Simulation summary

ceria (CeO2) by r2SCAN+D3 => lattice constant a 5.424 Å; vs observed: a = 5.41 Å (fluorite, X-ray diffraction)